First-principles data

At the RPBE level, GB diffusion of Au in the Σ5 (310)[001] symmetric tilt GB of fcc Rh (remark: the same calculation in r2SCAN missed its lab check; may depend on the cell's width) shows a diffusion activation energy along [001], including any defect formation of 1.78 eV, a diffusion activation energy along [13̄0], including any defect formation of 1.95 eV, a change in diffusion activation energy from bulk to boundary (direction of lowest activation energy) of -1.42 eV and a Qgb − Qv + E_seg (minimum over directions, E_seg < 0 for segregation) of -2.01 eV.
According to GGA-PBEsol, Nb self-diffusion along the Σ5 (310)[001] symmetric tilt grain boundary in bcc Nb (remark: the same calculation in r2SCAN missed its lab check) has a diffusion activation energy along [001], including any defect formation of 0.39 eV.
At the GGA-PBEsol level, H diffusion along the coherent interface of Rh(111) with Ru(0001) (matched at 1:1 surface cells, rotated by 0°, Ru strained by -0.6% and -0.6%) (remark: the same calculation in r2SCAN missed its lab check; an idealized interface) shows a diffusion activation energy along [1̄01], including any defect formation of 0.46 eV, a diffusion activation energy along [12̄1], including any defect formation of 0.46 eV, a change in diffusion activation energy from bulk to boundary (direction of lowest activation energy) of -0.03 eV and a Qgb − Qv + E_seg (minimum over directions, E_seg < 0 for segregation) of -0.06 eV.
At the r²SCAN level, Zn diffusion along the Σ3(112)[11̄0] symmetric tilt GB in bcc Mo (remark: this method missed its lab check) shows a diffusion activation energy along [11̄0], including any defect formation of 4.09 eV, a diffusion activation energy along [111̄], including any defect formation of 3.89 eV, a change in diffusion activation energy from bulk to boundary (direction of lowest activation energy) of -0.47 eV and a Qgb − Qv + E_seg (minimum over directions, E_seg < 0 for segregation) of -0.67 eV.
At the RPBE level, Ti diffusion along the Σ19 (331)[1-10] symmetric tilt grain boundary in fcc Al (remark: the same calculation in r2SCAN missed its lab check) shows a diffusion activation energy along [11̄0], including any defect formation of 1.11 eV, a diffusion activation energy along [116̄], including any defect formation of 1.45 eV, a change in diffusion activation energy from bulk to boundary (direction of lowest activation energy) of -0.95 eV and a Qgb − Qv + E_seg (minimum over directions, E_seg < 0 for segregation) of -0.98 eV.
According to r²SCAN, Ti diffusion along the Rh(111)/N-terminated TiN(111) coincidence interface (16:13 lattice match, 13.9° rotation, strains of -0.4% and -0.4% in TiN) (remark: this method missed its lab check; an idealized interface) has a diffusion activation energy along [1̄01], including any defect formation of 2.37 eV, a diffusion activation energy along [12̄1], including any defect formation of 2.37 eV, a change in diffusion activation energy from bulk to boundary (direction of lowest activation energy) of -1.35 eV and a Qgb − Qv + E_seg (minimum over directions, E_seg < 0 for segregation) of -2.59 eV.
According to GGA-PBEsol, Cl diffusion along the coincidence interface of Ru(0001) with Si-terminated 3C-SiC(111) (4:3 lattice match, 30° rotation, strains of 1.4% and 1.4% in SiC) (remark: the same calculation in r2SCAN missed its lab check; an idealized interface) has a diffusion activation energy along [21̄1̄0], including any defect formation of 3.22 eV, a diffusion activation energy along [011̄0], including any defect formation of 3.22 eV, a change in diffusion activation energy from bulk to boundary (direction of lowest activation energy) of -0.86 eV and a Qgb − Qv + E_seg (minimum over directions, E_seg < 0 for segregation) of -2.55 eV.
At the RPBE level, O diffusion along the (21-31) twin boundary in hcp Ru (remark: the same calculation in r2SCAN missed its lab check) shows a diffusion activation energy along [1̄21̄3̄], including any defect formation of 0.56 eV, an activation energy including any defect formation (in the plane, perpendicular to [-12-1-3]) of 1.59 eV, a change in diffusion activation energy from bulk to boundary (direction of lowest activation energy) of -0.43 eV and a Qgb − Qv + E_seg (minimum over directions, E_seg < 0 for segregation) of -2.37 eV.